First-principles data

trigonal Co2TlCs3F8 (space group P-3m1) by r²SCAN+U → Co spin moment magnitude (with SOC) 2.49 μB
triclinic PuAg2SrCl8 (space group P-1) by r²SCAN+rVV10 shifted to the HSE06 gap → calculated optical absorption onset relative to E_g 0.01 eV, direct absorption onset at α = 10 μm⁻¹ 1.38 eV, direct-transition absorption coefficient α(589 nm) 10 per μm, ideal PCE at 0.5 μm absorber thickness (direct transitions only) 32.5 %